Simulation summary

- gas-phase reaction Sb(OH)3 → Sb(OH)2 + OH: PBE0-D3(BJ) (remark: not checked against measurements) reaction enthalpy for bond cleavage at 298 K 366.4 kJ mol⁻¹, ΔS(298 K, 1 bar) for the reaction 156 J/(mol K)